Computed values

We ran harmonic transition-state theory on optB88-vdW//rev-vdW-DF2 on MoF₆* → MoF₅* + F* on Mo(110) precovered with 14.3 Zn/nm² (1.12 nm² surface supercell) (remark: the same calculation in rev-vdW-DF2 missed its lab check on clean surfaces' barriers; DFT didn't follow the whole path; may be too fast, as any rise to the separated fragments isn't counted) and found that its lg(k_fwd/s⁻¹) at 200 °C is 3.4, its lg(k_fwd/s⁻¹) at 300 °C is 4.9, its lg(k_fwd/s⁻¹) at 400 °C is 5.9 and its log10 γ at 300 °C, γ = reaction probability per gas-surface collision is 0.0.

When the H-transfer step from adsorbed CH₃CNC to the Ru(0001) surface, CH₃CNC* → CH₂CNC* + H* is calculated with harmonic transition-state theory on rev-vdW-DF2 (remark: this method missed its lab check on barriers), the lg(k_fwd/s⁻¹) at 200 °C is 9.9, the lg(k_fwd/s⁻¹) at 300 °C is 10.4, the lg(k_fwd/s⁻¹) at 400 °C is 10.7 and the log10 of the reverse rate constant in s⁻¹ at 300 °C, per site at unit coverages is 7.8.